DFT results

B1 CdO, substitutional Cr on the Cd site, 25% Cr by SCAN (remark: doubtful: the moment doesn't fit the electron count, so bands are partly filled on this k-mesh) -> net spin moment of the cell 3.888 μB, largest spin moment on one atom 3.756 μB